Calculated properties

At the r2SCAN+rVV10 level, AlBr3Tb3 (Pm-3m) shows an E_f of -1.4 eV per atom. According to HSE, Rh2Ge3O9 (C2/c) has a calculated electronic band gap of 3.0 eV. According to DD-r2SCANH with spin-orbit coupling, O5Pb2U (C2/c) has a minimum direct energy gap less the fundamental gap with the dielectric-dependent hybrid DD-r²SCANH of 0.08 eV. At the r²SCAN level, I2Mg3Se2 (R-3m) shows a ρ of 4.31 g/cc, a formation energy with respect to competing phases of 31 meV/atom and a cohesive energy of the solid of 3.15 eV per atom. According to r²SCAN, AlNiPd4 (Cmmm) has a volume per atom of 14 Å³/atom. At the r²SCAN level, Ta3W (112) (Immm) shows a surface energy of 2.8 J/m^2. At the r²SCAN level, MoN3NbTi (R3c) shows a volume per atom of 10 Å³/atom. At the r²SCAN level, HfK2O4 (C2/c) shows a ρ of 4.61 g/cc and a cohesive energy of the solid of 5.12 eV per atom. At the GGA-PBEsol level, As6KTe2Th3Y4 (R-3m) shows a bulk modulus of 67 GPa. At the r2SCANh level, Ba2TiO4 (Pnma) shows a magnetization M of 0.0 Bohr magnetons per atom. According to LDA, C2TiV2 (R-3m) has a bulk modulus of 248 GPa. At the HSE level, AuF6Li (R-3) shows a calculated min. direct gap of 4.30 eV and a calculated Eg (with SOC) of 4.28 eV. At the r²SCAN level, Na2Ca3Al2F14 (I213) shows an E_f of -3.9 eV per atom. At the r²SCAN level, AlHfSi (Cmcm) shows a shear modulus G of 78 GPa and an elastic modulus (E) of 193 GPa. At the r2SCAN+rVV10 level, BaO (F-43m) shows a magnetization M of 0.0 Bohr magnetons per atom. According to r2SCAN+rVV10, the (001) surface of Ta2Ni10BiSe3 (Amm2) (no spin) has a surface energy of 0.3 J/m^2. At the r²SCAN level, Mo3NiSi4 (R3) shows a bulk modulus of 209 GPa. According to r2SCAN+rVV10, BLa32Te23 (I-4) has a magnetization M of 0.0 Bohr magnetons per atom. According to r²SCAN, BaGeMg (P4/nmm) has a shear modulus G of 25 GPa and an elastic modulus (E) of 60 GPa. At the r²SCAN level, Rb2W2O7 (C2/c) shows a magnetization M of 0.0 Bohr magnetons per atom. According to r²SCAN, LuMnO4V (P4122) has a magnetization M of 0.4 Bohr magnetons per atom. According to r²SCAN, Nb2Re3Ta (110) (Cmmm) has a work function of 4.1 eV. According to r²SCAN, a helium interstitial in CHf2 (P-3m1) has a binding energy Eb of one inserted He atom of -2.09 eV, a relaxation volume Ω_rel of an interstitial helium atom of 3.9 Å^3 and a ΔM_tot of the cell on adding one He atom of 1.73 Bohr magnetons. According to r²SCAN, CoHf26 (I23) has a volume per atom of 22 Å³/atom. According to r²SCAN, N3Sc2Zr (001) (I4/mmm) has a work function of 2.1 eV. According to r²SCAN, AlCuY (P-62m) has a volume per atom of 19 Å³/atom. According to r²SCAN, cubic O7V2Zr (Pa-3) has a ρ of 2.86 g/cc, a formation energy with respect to competing phases of -35 meV/atom and a cohesive energy of the solid of 6.38 eV per atom. Experimentally, it has a density of 3.0223 g/cm³ (cubic, ceramic, 300 K, XRD Rietveld refinement). At the r2SCAN+rVV10 level, the (11-3) surface of BaB2O4 (P21/c) shows a surface energy of 0.9 J/m^2. According to r²SCAN, N3ScTi5 (001) (Imma) has a surface energy of 1.8 J/m^2. At the G0W0 from r2SCAN, with the vacuum from r2SCAN level, Ba3CaO4 (100) (Amm2) (remark: from the mean of two faces 0.8 eV apart; the crystal distorts in a learned potential) shows a depth of the G0W0 conduction band minimum below the vacuum level at the most stable surface of -0.09 eV and an IP (G0W0, most stable surface) of 4.28 eV. According to HSE, N2OSr4 (P2/m) has a calculated electronic band gap of 0.0 eV. At the r²SCAN level, BeGe3Hf2Se (P4/nmm) shows a magnetization M of 0.0 Bohr magnetons per atom.